Computed values

r2SCAN predicts that the Al-H pair (Al on Rh's site and interstitial H) in Rh (Fm-3m) (108-site supercell, 2.12 Å apart, sharing 4 host neighbours, H beside 5 Rh) has a closest H-Rh contact of 1.82 Å.